First-principles data

With HSE06, we obtain for interstitial F next to interstitial F in bixbyite In2O3 in Ia-3 (charge -1, spin 1/2, about C1 symmetry, nucleus: In with 1 F at 2.16 Å and 6 O at 2.16 to 2.26 Å, 2.16 Å from the atom with the most spin) (remark: the isotropic part lacks core polarization) an isotropic ¹¹⁵In hyperfine coupling a of -70.1 MHz and an axial ¹¹⁵In hyperfine coupling b (A∥ = a + 2b) of -1.56 MHz.
Calculations on gaseous HfOF (name: fluorooxohafnium) with ωB97M-V without VV10//ωB97X-D3(BJ) yield a dipole moment of 4.68 D.